First-principles data

crystal & space group & case & method & remark & ⁶⁹Ga quadrupolar coupling constant C$_{Q}$ [MHz] & quadrupolar asymmetry parameter η$_{Q}$ & integrated spin magnetization in the atom's Voronoi volume [electrons] & s contribution to the site's PAW-sphere spin magnetisation [electrons] & p-projected spin magnetization within the atom's PAW sphere [electrons] & d-orbital spin population in the atom's PAW sphere [electrons] \\
\hline
wurtzite GaN & P63mc & B on Ga's site next to Fe on Ga's site, charge +1, spin 3, about C1 symmetry, nucleus: Ga with 4 N at 1.93 to 1.94 Å, 4.49 Å from the atom with the most spin & HSE06 hybrid DFT & a state with opposed spins is lower; not HSE06's ground state & 12.5 & 0.07 & -0.005 & -0.006 & -0.011 & 0.009 \\